{"compound": "I3Y", "space_group": "#148", "method": "r2SCAN+rVV10", "mean phonon frequency (Y) [cm-1]": 136, "mean phonon frequency (I) [cm-1]": 76}
{"compound": "pyrochlore Ge2O7Y2", "space_group": "#227", "method": "DFT-r2SCAN", "vibrational free energy (50 K) [meV/atom]": 72, "vibrational free energy (100 K) [meV/atom]": 71, "vibrational free energy (200 K) [meV/atom]": 64, "vibrational free energy (298 K) [meV/atom]": 50, "vibrational free energy (600 K) [meV/atom]": -27, "vibrational free energy (1000 K) [meV/atom]": -184}